First-principles data

When the recoil ejection of TiO3 from the surface of bare TiN(100) modified by 2:1 O-for-N replacement (2.8/nm²) (whole-group outward normal kick of TiO3 (shared ligands counted), surface bonds 3 Ti-N + 8 O-Ti, Ti depth 1.64 Å below the highest atom, 0.71 nm² cell at 0 K) is calculated with r²SCAN, the mean length of its Ti-N bonds to the surface (before the kick) is 2.31 Å, the mean length of its O-Ti bonds to the surface (before the kick) is 2.19 Å, the mean Ti-O bond length within the group (before the kick) is 1.99 Å, the total Bader charge of the group (before the kick) is -1.64 e, the Bader charge of the kicked Ti (before the kick) is 1.99 e and the mean Bader charge of the N bonded to it (before the kick) is -1.71 e.